DFT results

| formula | space group | case | method | remark | result |
|---|---|---|---|---|---|
| 4H-carborundum | - | substitutional vanadium on the Si site adjacent to substitutional Cl on the C site, on h-site C and h-site Si, spin moment 2 μB for charge 0 and 3 μB for charge -1, metastable state at charge 0 | HISS | the spin is unsure; depends on the cell's size | mass-weighted displacement ΔQ between charge states 0 and -1 1.02 amu^½ Å; maximum atomic displacement between charge states 0 and -1 0.13 angstrom |
| α-aluminum(III) oxide | R-3c | substitutional Sn on the Al site, total magnetic moment 1 μB for q = 0 and 0 μB for q = -1 | r²SCAN | one charge is never the lowest (negative U) | mass-weighted displacement ΔQ between charge states 0 and -1 2.33 amu^½ Å; maximum atomic displacement between charge states 0 and -1 0.17 angstrom |
| wurtzite aluminium nitride | - | substitutional Mo on the Al site, total magnetic moment 1 μB for q = +2 and 2 μB for q = +1 | HISS | - | mass-weighted displacement ΔQ between charge states +2 and +1 1.14 amu^½ Å; maximum atomic displacement between charge states +2 and +1 0.09 angstrom |
| monoclinic hafnium(IV) oxide | - | O vacancy defect adjacent to substitutional Ca on the Hf site, O site with Hf coordination number 3 and average bond distance 2.08 Å, supercell moment 1 μB for charge +1, 0 μB for charge 0 | r²SCAN | one charge is never the lowest (negative U); one charge would lose its carrier to a band | mass-weighted displacement ΔQ between charge states +1 and 0 2.48 amu^½ Å; maximum atomic displacement between charge states +1 and 0 0.20 angstrom |